Within r²SCAN on HSE06 geometries, a substitutional Hg dopant in Ge-I (at the measured lattice, charge 0, spin 1, about C3v symmetry, nucleus: Ge with 4 Ge at 2.44 to 2.46 Å, 4.01 Å from the atom with the most spin, mean of 6 alike) (remark: the ground state is unsure; probably depends on the cell's size; sensitive to the k-mesh; the isotropic part lacks core polarization) is found to have an isotropic ⁷³Ge hyperfine constant of -1.62 MHz and an anisotropic ⁷³Ge hyperfine coupling constant b (A∥ = a + 2b) of -0.93 MHz.
Within hybrid DFT (HSE06), substitutional Cu on the Ge site in tetragonal GeO2 (charge -2, spin 1/2, about C2h symmetry, nucleus: Ge with 6 O at 1.79 to 1.93 Å, 3.44 Å from the atom with the most spin, mean of 4 alike) (remark: the isotropic part lacks core polarization) is found to have an isotropic ⁷³Ge hyperfine constant of 0.93 MHz and an anisotropic ⁷³Ge hyperfine coupling constant b (A∥ = a + 2b) of -0.06 MHz.
Substitutional Ag on the Si site in zinc-blende Si0.5Ge0.5 (an ordered alloy, charge +1, spin 1, about Cs symmetry, nucleus: Ge with 4 Si at 2.40 Å, 3.84 Å from the atom with the most spin, mean of 2 alike) was studied in PBEsol on HSE06 geometries (remark: the isotropic part lacks core polarization), where its isotropic ⁷³Ge hyperfine constant equals -3.56 MHz and its anisotropic ⁷³Ge hyperfine coupling constant b (A∥ = a + 2b) equals -0.96 MHz.
Within DD-PBE0 on HSE06 geometries, the complex formed by substitutional Ge on the Al site and substitutional Ti on the Al site in w-AlN (charge -1, spin 1/2, about Cs symmetry, nucleus: Ge with 3 N at 1.96 to 1.98 Å and 1 Ti at 2.62 Å, part of the defect, 2.62 Å from the atom with the most spin) (remark: the isotropic part lacks core polarization) is found to have an isotropic ⁷³Ge hyperfine constant of 49.8 MHz and an anisotropic ⁷³Ge hyperfine coupling constant b (A∥ = a + 2b) of 1.14 MHz.
The complex formed by substitutional Ge on the Zr site and substitutional Ta on the Zr site in monoclinic O2Zr (charge 0, spin 1/2, about C1 symmetry, nucleus: Ge with 3 O at 1.84 to 1.86 Å, part of the defect and with the most spin) was studied in PBEsol on HSE06 geometries (remark: this charge is never the stable one; the isotropic part lacks core polarization), where its isotropic ⁷³Ge hyperfine constant equals -940 MHz and its anisotropic ⁷³Ge hyperfine coupling constant b (A∥ = a + 2b) equals -12.8 MHz.